Computed values

TiPdSi2 (space group #11) was studied in PBE+rVV10L, where its density of states within about 0.2 eV of the Fermi level equals 0.332 states/eV per atom.
Nb2C (space group P-3m1) was studied in PW91, where its density of states within about 0.2 eV of the Fermi level equals 0.464 states/eV per atom.